DFT results

1. Ag₂HgS₃SeSi(010) surface (Cm), 7.9 Å thin film: r²SCAN surface energy 0.30 J/m2
2. CaAg2GeF8 (Cmmm), (010) surface, 3.8 Å film: HISS (remark: doubtful: it includes the strain energy of another functional's geometry) surface energy 0.07 J/m2
3. RuPdGa2 (P4/mmm), (110) surface, 8.6 Å film: r²SCAN surface energy 1.41 J/m2
4. CuNi₂Ru(11-20) surface (R3m), 7.7 Å thin film: r2SCAN+rVV10 surface energy 2.59 J/m2
5. K4BeP2 (R-3m), (11-20) surface, 13.8 Å film: PET-MAD-S 1.6 (machine-learned potential) surface energy 0.37 J/m2
6. Ba₄OP₂(110) surface (Cmce), 13.0 Å thin film: r²SCAN surface energy 0.60 J/m2
7. CsCl2 (C2/m), (010) surface, 11.8 Å film: HSE03 (remark: doubtful: it includes the strain energy of another functional's geometry) surface energy 0.25 J/m2
8. IrB (P-6m2), (11-20) surface, 7.5 Å film: SevenNet-0 (machine-learned potential) surface energy 1.48 J/m2
9. Zr4CoPd (P4/mcc), (110) surface, 9.1 Å film: HSE06 (remark: doubtful: it includes the strain energy of another functional's geometry) surface energy 1.53 J/m2
10. Ag₃Cu₇(110) surface (P4mm), 5.8 Å thin film: r²SCAN surface energy 1.36 J/m2
11. GaMgPd(100) surface (Pnma), 11.6 Å thin film: r2SCAN+rVV10+SOC (remark: doubtful: it includes the strain energy of another functional's geometry) surface energy 1.38 J/m2
12. Co₄Ir₃(001) surface (P-1), 11.6 Å thin film: r²SCAN (remark: doubtful: it includes the strain energy of another functional's geometry) surface energy 2.29 J/m2
13. K₂Li₂S₄Th(010) surface (C2/m), 4.1 Å thin film: HISS (remark: doubtful: it includes the strain energy of another functional's geometry) surface energy 0.46 J/m2
14. Pb4SnSTe4 (Cm), (010) surface, 6.9 Å film: PET-OMAD-S (machine-learned potential) surface energy 0.48 J/m2
15. LaPRh(110) surface (I4₁md), 5.8 Å thin film: optB88-vdW (remark: doubtful: it includes the strain energy of another functional's geometry) surface energy 1.30 J/m2
16. HfMgPdPt(110) surface (F-43m), 6.8 Å thin film: PET-OMat-S (machine-learned potential) surface energy 1.27 J/m2